{"formula": "Bi1 Te3 Y4", "sg": "Cmmm", "case": "neutral antisite Te on the Bi sublattice, 32-atom supercell, elemental reference states", "xc": "PET-OMAD-S (machine-learned potential)", "ΔEf [eV]": -0.78}